DFT results

compound & space group & functional & inverse screening length [Å⁻¹] \\
\hline
Rb2SnSb2 & No. 72 & a fit to the RPA's screening (on r2SCAN's bands) & 1.04 \\
Cs2KP & No. 216 & a fit to the RPA's screening (on r2SCAN's bands) & 1.12 \\
cubic cesium tin(IV) bromide & - & a fit to the RPA's screening (on r2SCAN's bands) & 1.19 \\
CaAl2Se4 & No. 97 & a fit to the RPA's screening (on r2SCAN's bands) & 1.20 \\
KAlSiS4 & No. 82 & a fit to the RPA's screening (on r2SCAN's bands) & 1.20 \\
Rb2Sn2O3 & No. 166 & a fit to the RPA's screening (on r2SCAN's bands) & 1.19 \\
Cs2P3 & No. 69 & a fit to the RPA's screening (on r2SCAN's bands) & 1.14 \\
BaSnS2 & P21/c & a fit to the RPA's screening (on r2SCAN's bands) & 1.21 \\
Cs2LiSbBr6 & No. 225 & a fit to the RPA's screening (on r2SCAN's bands) & 1.16 \\
Ag2BrCl3 & No. 166 & a fit to the RPA's screening (on r2SCAN's bands) & 1.23 \\
Rb2AgAlC6 & Pmm2 & a fit to the RPA's screening (on r2SCAN's bands) & 1.21 \\
LiBaYSe3 & No. 11 & a fit to the RPA's screening (on r2SCAN's bands) & 1.20 \\